First-principles data

| compound | system | functional | remark | result |
|---|---|---|---|---|
| low-density amorphous InGaZnO4 (5.24 g/cm³) | O atom (bonded to 2 In and 1 Ga; 3.77 Å from the defect) at interstitial H (charge -1; as H on metal; nearest metals Ga at 1.6 Å, Ga at 2.5 Å, In at 2.7 Å, Ga at 3.2 Å and Ga at 3.8 Å) | DFT (r2SCAN) | such values missed their lab check; a learned potential made the glass; usually not the lowest form at this charge | ¹⁷O quadrupolar coupling constant C_Q 5.36 MHz; electric-field-gradient (EFG) asymmetry η 0.49 |
| indium zinc oxide (amorphous, 1 In per 1 Zn) | O atom (bonded to 4 Zn; 2.96 Å from the defect) at an O vacancy (charge 0; the missing O was bonded to 2 In and 1 Zn; nearest metals In at 1.7 Å, Zn at 1.7 Å, In at 1.8 Å, Zn at 3.4 Å and Zn at 3.5 Å) | LAK on r²SCAN geometries | such values missed their lab check; a learned potential made the glass | ¹⁷O quadrupolar coupling constant C_Q -1.08 MHz |
| amorphous multicomponent oxide with In, Ga and Zn cations in a mole ratio of 10:1:1 | O atom (bonded to 3 In and 1 Ga; 3.28 Å from the defect) at an O vacancy (charge 0; the missing O was bonded to 3 In; nearest metals In at 1.8 Å, In at 1.8 Å, In at 3.0 Å, In at 3.2 Å and In at 3.5 Å) | HSE06 on r²SCAN geometries | such values missed their lab check; a learned potential made the glass | ¹⁷O quadrupolar coupling constant C_Q -0.74 MHz |
| amorphous In-Ga-Zn oxide (In:Ga:Zn = 4:2:3) | O atom (bonded to 3 In and 1 Zn at 2.01 to 2.33 Å), defect-free, quenched sample 1 | DFT (r2SCAN) | such values missed their lab check; a learned potential made the glass | ¹⁷O quadrupolar coupling constant C_Q 2.57 MHz; electric-field-gradient (EFG) asymmetry η 0.82 |